Simulation summary

Formula  Symmetry  Method  Remark  Result
Ta<sub>2</sub>Nb<sub>2</sub>VN<sub>5</sub>  Imm2, orthorhombic  PET-OMAD-S (machine-learned potential)  -  ΔH<sub>f</sub> -1.2 eV/atom
SnSe<sub>2</sub> (tin diselenide)  P6<sub>3</sub>/mmc, hexagonal  MACE-MPA-0 (machine-learned potential)  doubtful: it includes the strain energy of another functional's geometry  relative energy (octahedral 1T polymorph taken as zero) 223.7 meV atom⁻¹